Simulation summary

We ran r2SCAN+rVV10 on a single Al atom adsorbed on Mo(110) and found that its nearest Mo neighbor distance in the transition-state geometry of the most favorable hop is 2.54 Å, its saddle-point height over the outermost atom of the clean surface, lowest-energy hopping path is 2.03 Å, its Bader charge at the transition state for the most favourable hop is 0.58 e and its abs(ms) of the adatom from Hirshfeld partitioning, saddle point of the lowest-barrier hop is 0.00 μ_B.